First-principles data

According to BLYP, SrMg5 (P6/mmm, hexagonal) has a formation energy of -0.11 eV/atom.
At the SCAN level, MgScBi (P4/nmm, tetragonal) (remark: doubtful: it includes the strain energy of another functional's geometry) shows a formation energy of -0.46 eV/atom.
According to OFR2, Nb5Te2 (I4/mmm, tetragonal) (remark: doubtful: it includes the strain energy of another functional's geometry) has a formation energy of -0.26 eV/atom.
At the DFT-r2SCAN level, In2SnSe (Pmn21, orthorhombic) shows a formation energy of -0.28 eV/atom.
At the DFT-HSE06 level, TaNbPt (Fmmm, orthorhombic) shows a formation energy of -0.53 eV/atom.
According to DFT-PBEsol, Li4Ge2S5O (Cm, monoclinic) has a formation energy of -1.00 eV/atom.
At the DFT-r2SCAN level, Pt3CoCu6Al2 (Cm, monoclinic) shows a formation energy of -0.35 eV/atom.
According to TM, HfTiVN4 (Cmc21, orthorhombic) (remark: doubtful: it includes the strain energy of another functional's geometry) has a formation energy of -1.42 eV/atom.
According to DFT-PBEsol, SrAl2P2 (P63/mmc) has a formation energy of -0.72 eV/atom.
At the r2SCAN+D4 level, MgZn3Se4 (P3m1, trigonal) shows a formation energy of -0.99 eV/atom.
According to SevenNet-0 (machine-learned potential), HfPtAu7 (Imm2, orthorhombic) has a formation energy of -0.29 eV/atom.
At the OFR2 level, Rh7Sn (Fm-3m, cubic) (remark: doubtful: it includes the strain energy of another functional's geometry) shows a formation energy of -0.12 eV/atom.
At the DFT-HSE06 level, Mg3Ni2In2 (R-3m, rhombohedral) shows a formation energy of -0.21 eV/atom.
At the PET-OMat-S (machine-learned potential) level, MgTaRu2 (Fm-3m, cubic) shows a formation energy of -0.32 eV/atom.
According to DFT-PBEsol, Ge7S6Te (R-3m, rhombohedral) has a formation energy of -0.24 eV/atom.
According to DFT-PBEsol, AuInGeS4 (I-4, tetragonal) has a formation energy of -0.32 eV/atom.